Simulation summary

[r²SCAN with HSE06 band edges] TiN on InAs(110) (remark: this method failed a lab check: a barrier's change between two contacts on one III–V crystal; this method failed a lab check: a barrier's change between two nitrides or other such compounds on Si or Ge): electron barrier = -0.395 eV, hole barrier = 0.645 eV
[r²SCAN+rVV10] BaHCl(001) deposited on Si(100): work of separation = 0.437 J/m², shortest distance across = 2.38 Å, interface dipole = -0.856 eV
[r2SCAN meta-GGA] ZrCuSiP(113) (#129): surface energy = 1.73 J/m²
[r²SCAN+rVV10] NiSb2(010) deposited on Rb2HgO2(110), coincidence cell 2: shortest distance across = 2.13 Å, interface dipole = 2.50 eV
[r²SCAN+rVV10] Na(100) deposited on NdHg(100): work of separation = 1.14 J/m², shortest distance across = 3.04 Å, contact potential = -1.54 eV
[r²SCAN+rVV10] I4/mmm Bi2O2Te(103) on Pm-3m BaSnO3(110): work of separation = 1.02 J/m², shortest distance across = 2.03 Å, interface dipole = -0.661 eV
[r²SCAN+rVV10 with HSE06 band edges] RbErS2(0001) deposited on Ba2ZnBi2(110) (remark: 4f levels left out): valence offset (film less substrate) = -2.71 eV, conduction offset (film less substrate) = 0.420 eV
[r²SCAN+rVV10 with HSE06 band edges] Yb(110) on a TbNiSb(110) substrate (remark: this method failed a lab check: a barrier's change between two metals on one substrate; 4f levels left out): electron barrier = 0.135 eV, hole barrier = 0.312 eV